First-principles data

At the DD-RSH-CAM with spin-orbit coupling level, CaLaAlO<sub>4</sub> in P2<sub>1</sub>2<sub>1</sub>2<sub>1</sub>, No. 19 shows a theoretical excess of the least direct gap over the band gap by DD-RSH-CAM of 0.00 eV.